Task: estimate the PET-OMat-S (machine-learned potential) result for tetragonal Sc₄ZrAu intermetallic (space group P4/mmm) (remark: without LO-TO splitting).
Answer: maximum zone-center phonon frequency (no LO-TO splitting) 205 cm-1

Task: estimate the r²SCAN result for Ba4Ta2O9 (space group P63/m) (-2.4% uniaxial strain along [1-100]) (remark: without LO-TO splitting).
Answer: maximum zone-center phonon frequency (no LO-TO splitting) 810 cm-1

Task: estimate the MACE-MPA-0 (machine-learned potential) result for monoclinic Cu₂HgSc₂S₅ (copper mercury scandium sulfide) (space group Cm) (remark: without LO-TO splitting).
Answer: maximum zone-center phonon frequency (no LO-TO splitting) 350 cm-1

Q: What does PET-MAD-S 1.6+D3(BJ) (machine-learned potential) give for monoclinic C₄H₃BrN₂ (space group P2₁/c) (under 3 GPa pressure) (remark: without LO-TO splitting)?
A: The maximum zone-center phonon frequency (no LO-TO splitting) is 3200 cm-1.

Q: What does GGA-PBEsol give for cubic ScPd₂Sb (scandium palladium antimonide) (space group Fm-3m) (remark: without LO-TO splitting)?
A: The maximum zone-center phonon frequency (no LO-TO splitting) is 195 cm-1.

Task: estimate the EAM (force field) result for cubic TiCu₅ intermetallic (space group F-43m) (remark: without LO-TO splitting).
Answer: maximum zone-center phonon frequency (no LO-TO splitting) 390 cm-1

Task: estimate the PET-OMAD-S (machine-learned potential) result for Cs2TlI3 (space group Immm) (remark: without LO-TO splitting).
Answer: maximum zone-center phonon frequency (no LO-TO splitting) 78 cm-1

Task: estimate the PET-OMAD-S (machine-learned potential) result for orthorhombic HfMo₂N₂ (hafnium molybdenum nitride) (space group Immm) (remark: without LO-TO splitting).
Answer: maximum zone-center phonon frequency (no LO-TO splitting) 584 cm-1

Q: What does PET-OMAD-S (machine-learned potential) give for monoclinic TiAu₆Sn intermetallic (space group C2/m) (remark: without LO-TO splitting)?
A: The maximum zone-center phonon frequency (no LO-TO splitting) is 191 cm-1.

Q: What does PET-OMat-S (machine-learned potential) give for trigonal Ni₂AuTe₆ (nickel gold telluride) (space group P-31m) (remark: without LO-TO splitting)?
A: The maximum zone-center phonon frequency (no LO-TO splitting) is 205 cm-1.

Q: What does MACE-MPA-0 (machine-learned potential) give for MgCd5S4Te2 (space group P3m1) (remark: without LO-TO splitting)?
A: The maximum zone-center phonon frequency (no LO-TO splitting) is 325 cm-1.

Q: What does SevenNet-0 (machine-learned potential) give for tetragonal CoInAlSe₄ (cobalt indium aluminum selenide) (space group I-4) (remark: without LO-TO splitting)?
A: The maximum zone-center phonon frequency (no LO-TO splitting) is 315 cm-1.

Task: estimate the PET-OMAD-S (machine-learned potential) result for orthorhombic GaAl₆P₂As₅ (space group Imm2) (remark: without LO-TO splitting).
Answer: maximum zone-center phonon frequency (no LO-TO splitting) 439 cm-1

Q: What does r²SCAN give for WC (space group Fm-3m) (remark: without LO-TO splitting)?
A: The maximum zone-center phonon frequency (no LO-TO splitting) is 380 cm-1.

Task: estimate the GGA-PBEsol result for trigonal Cd₃Zn₃S₂Se₄ (space group P3m1) (remark: without LO-TO splitting).
Answer: maximum zone-center phonon frequency (no LO-TO splitting) 319 cm-1

Q: What does MACE-MPA-0 (machine-learned potential) give for Rb2KAg3Bi2 (space group R-3m) (remark: without LO-TO splitting)?
A: The maximum zone-center phonon frequency (no LO-TO splitting) is 170 cm-1.

Task: estimate the MACE-MPA-0 (machine-learned potential) result for rhombohedral VSi₄C₅ (space group R3m) (remark: without LO-TO splitting).
Answer: maximum zone-center phonon frequency (no LO-TO splitting) 839 cm-1

Q: What does GGA-PBEsol give for trigonal KYNiCl₆ (potassium yttrium nickel chloride) (space group P312) (remark: without LO-TO splitting)?
A: The maximum zone-center phonon frequency (no LO-TO splitting) is 270 cm-1.

Task: estimate the GGA-PBEsol result for cooperite (platinum(II) sulfide) (under biaxial strain of +1.5% in the (001) plane) (remark: without LO-TO splitting).
Answer: maximum zone-center phonon frequency (no LO-TO splitting) 475 cm-1

Q: What does r2SCAN+D3(BJ) give for monoclinic C₂₈H₁₆S₂ (space group P2₁/c) (under 3 GPa pressure) (remark: without LO-TO splitting)?
A: The maximum zone-center phonon frequency (no LO-TO splitting) is 3299 cm-1.

Task: estimate the GGA-PBEsol result for orthorhombic Y₂CrNiGe₄ (yttrium chromium nickel germanide) (space group Amm2) (remark: not the ground state; without LO-TO splitting).
Answer: maximum zone-center phonon frequency (no LO-TO splitting) 312 cm-1

Task: estimate the SevenNet-0 (machine-learned potential) result for tetragonal TaRu₂Ni₃Al₄ intermetallic (space group P4mm) (remark: without LO-TO splitting).
Answer: maximum zone-center phonon frequency (no LO-TO splitting) 355 cm-1

Q: What does GGA-PBEsol give for trigonal KIrTe₂ (potassium iridium telluride) (space group P-3m1) (remark: without LO-TO splitting)?
A: The maximum zone-center phonon frequency (no LO-TO splitting) is 184 cm-1.

Task: estimate the SevenNet-l3i5 (machine-learned potential) result for monoclinic SrSnN₂O₈ (space group C2/m) (remark: without LO-TO splitting).
Answer: maximum zone-center phonon frequency (no LO-TO splitting) 1167 cm-1

Task: estimate the PET-OMAD-S (machine-learned potential) result for orthorhombic Pd₅Ga intermetallic (space group Pmmn) (remark: without LO-TO splitting).
Answer: maximum zone-center phonon frequency (no LO-TO splitting) 222 cm-1

Task: estimate the HISS result for UPt2Al3 (space group P6/mmm) (remark: not the ground state; doubtful; without LO-TO splitting).
Answer: maximum zone-center phonon frequency (no LO-TO splitting) 446 cm-1

Task: estimate the PET-MAD-S 1.6 (machine-learned potential) result for monoclinic Al₆N₃As₂Bi (space group Cm) (remark: without LO-TO splitting).
Answer: maximum zone-center phonon frequency (no LO-TO splitting) 654 cm-1

Task: estimate the optPBE-vdW result for CsZnInCl6 (space group P312) (remark: without LO-TO splitting).
Answer: maximum zone-center phonon frequency (no LO-TO splitting) 261 cm-1

Task: estimate the GGA-PBEsol result for tetragonal Mn₄Co₃Ni intermetallic (space group I4/mmm) (remark: without LO-TO splitting).
Answer: maximum zone-center phonon frequency (no LO-TO splitting) 310 cm-1

Task: estimate the SevenNet-l3i5 (machine-learned potential) result for monoclinic Be₂Si₂SbAs₃ (space group C2) (remark: without LO-TO splitting).
Answer: maximum zone-center phonon frequency (no LO-TO splitting) 504 cm-1

Q: What does PET-OMat-S (machine-learned potential) give for V2Fe2PtNi3 (space group I4mm) (remark: without LO-TO splitting)?
A: The maximum zone-center phonon frequency (no LO-TO splitting) is 290 cm-1.

Task: estimate the MACE-MPA-0 (machine-learned potential) result for TaW2BC (space group Pmc21) (remark: without LO-TO splitting).
Answer: maximum zone-center phonon frequency (no LO-TO splitting) 531 cm-1